{"compound": "α-thorium disilicide", "system": "neutral Th vacancy, 30-atom host supercell, Th-rich regime", "method": "r2SCAN", "defect formation enthalpy ΔH_f [eV]": 3.7}
{"compound": "NaScZn4As4", "space_group": "P-1", "system": "neutral Zn vacancy (7-fold site), 30-atom cell, from the pure elements", "method": "PET-MAD-S 1.6+D3(BJ) (machine-learned potential)", "defect formation enthalpy ΔH_f [eV]": 1.8}
{"compound": "trigonal Mo3WS6Se2", "space_group": "P3m1", "system": "neutral Mo vacancy (site 1 of 3), 36-atom supercell, elemental reference states", "method": "PET-OMat-S (machine-learned potential)", "remark": "doubtful: it includes the strain energy of another functional's geometry", "defect formation enthalpy ΔH_f [eV]": 6.0}
{"compound": "NbW3S2Se6", "space_group": "P3m1", "system": "neutral Se vacancy (site 5 of 6), 36-atom cell, from the pure elements", "method": "PET-MAD-S 1.6 (machine-learned potential)", "remark": "doubtful: it includes the strain energy of another functional's geometry", "defect formation enthalpy ΔH_f [eV]": 3.3}
{"compound": "rhombohedral PdRuSi4", "space_group": "R-3m", "system": "neutral Si vacancy (4-fold site), 24-atom supercell, elemental reference states", "method": "WC", "remark": "doubtful: it includes the strain energy of another functional's geometry", "defect formation enthalpy ΔH_f [eV]": 1.2}
{"compound": "GaAlN2", "space_group": "P3m1", "system": "neutral N vacancy (next to 1 Al and 3 Ga), 36-atom cell, from the pure elements", "method": "PET-OMat-S (machine-learned potential)", "defect formation enthalpy ΔH_f [eV]": 3.1}
{"compound": "kyanite (Al2SiO5)", "space_group": "P-1", "system": "neutral Al vacancy (site 3 of 4), 32-atom supercell, elemental reference states", "method": "LDA", "remark": "doubtful: it includes the strain energy of another functional's geometry", "defect formation enthalpy ΔH_f [eV]": 13.6}
{"compound": "rhombohedral bismuth(III) telluride", "space_group": "R-3m", "system": "neutral Bi self-interstitial, (0001) biaxial strain ε = -2.25%, 35-atom cell, Bi-rich limit", "method": "LAK", "remark": "doubtful: it includes the strain energy of another functional's geometry", "defect formation enthalpy ΔH_f [eV]": 5.0}
{"compound": "trigonal ordered Sn0.375Ge0.625", "space_group": "P3m1", "system": "neutral Sn vacancy (next to 4 Sn), 32-atom host supercell, Sn-rich regime", "method": "BLYP", "remark": "doubtful: it includes the strain energy of another functional's geometry", "defect formation enthalpy ΔH_f [eV]": -0.6}
{"compound": "rock-salt ZrN", "space_group": "Fm-3m", "system": "neutral Zr vacancy, 54-atom cell, N-rich", "method": "PET-OMat-S (machine-learned potential)", "defect formation enthalpy ΔH_f [eV]": -0.9}
{"compound": "Co4GeSi3", "space_group": "R3", "system": "neutral Ge-on-Co antisite (next to 6 Co, 1 Ge and 6 Si), 32-atom cell, from the pure elements", "method": "MACE-MPA-0 (machine-learned potential)", "defect formation enthalpy ΔH_f [eV]": 3.7}
{"compound": "monoclinic ordered RuCl1.5Br1.5", "space_group": "Pm", "system": "neutral Cl vacancy (site 4 of 6), 32-atom supercell, elemental reference states", "method": "PBE", "remark": "doubtful: it includes the strain energy of another functional's geometry", "defect formation enthalpy ΔH_f [eV]": 2.3}
{"compound": "BiSbTe3", "system": "neutral Bi antisite on the Te site (next to 3 Bi and 3 Sb) in a sheet, 20-atom supercell, elemental reference states", "method": "revPBE", "remark": "doubtful: it includes the strain energy of another functional's geometry", "defect formation enthalpy ΔH_f [eV]": 1.4}
{"compound": "monoclinic Al2Ga2InAs5", "space_group": "Cm", "system": "neutral Al vacancy (site 1 of 2), 30-atom supercell, elemental reference states", "method": "MACE-MPA-0 (machine-learned potential)", "defect formation enthalpy ΔH_f [eV]": 3.2}
{"compound": "t-selenium", "system": "neutral Li in an interstitial position, 27-atom supercell, elemental reference states", "method": "SevenNet-l3i5+D3(BJ) (machine-learned potential)", "defect formation enthalpy ΔH_f [eV]": -1.4}
{"compound": "monoclinic ordered Hf0.5Zr0.5S2", "space_group": "P2/m", "system": "neutral S self-interstitial, 24-atom supercell, elemental reference states", "method": "r²SCAN+D3(BJ)", "defect formation enthalpy ΔH_f [eV]": 1.4}
{"compound": "MgHgF4", "space_group": "Cmmm", "system": "neutral Hg-on-Mg antisite, under -0.8% of biaxial strain in the (100) plane ({110} on the underlying tetragonal axes), 24-atom cell, from the pure elements", "method": "SevenNet-0 (machine-learned potential)", "defect formation enthalpy ΔH_f [eV]": 6.3}
{"compound": "spinel cadmium chromium selenide", "system": "neutral Cd vacancy, 28-atom supercell, elemental reference states", "method": "r2SCAN", "defect formation enthalpy ΔH_f [eV]": 2.5}
{"compound": "WMo3N4", "space_group": "P-3m1", "system": "neutral C interstitial, 32-atom cell, from the pure elements", "method": "LAK", "remark": "doubtful: it includes the strain energy of another functional's geometry", "defect formation enthalpy ΔH_f [eV]": 5.3}
{"compound": "hexagonal Au5Ba", "space_group": "P6/mmm", "system": "neutral Au vacancy (6-fold site), 36-atom host supercell, Au-rich regime", "method": "LDA", "defect formation enthalpy ΔH_f [eV]": 0.6}
{"compound": "B20 cobalt monosilicide", "space_group": "P213", "system": "neutral B in an interstitial position, 32-atom host supercell, Si-rich regime", "method": "PBEsol", "defect formation enthalpy ΔH_f [eV]": 3.2}
{"compound": "gamma-germanium(IV) nitride", "system": "neutral Ge vacancy (4-fold site), 28-atom host supercell, Ge-rich regime", "method": "LDA", "remark": "doubtful: it includes the strain energy of another functional's geometry", "defect formation enthalpy ΔH_f [eV]": 8.6}
{"compound": "orthorhombic hafnia", "space_group": "Pca21", "system": "neutral H in an interstitial position, 24-atom host supercell, O-rich regime", "method": "r2SCAN", "defect formation enthalpy ΔH_f [eV]": 3.2}
{"compound": "trigonal VTaC", "space_group": "P3m1", "system": "neutral vanadium self-interstitial, 27-atom supercell, elemental reference states", "method": "SevenNet-l3i5 (machine-learned potential)", "defect formation enthalpy ΔH_f [eV]": 2.7}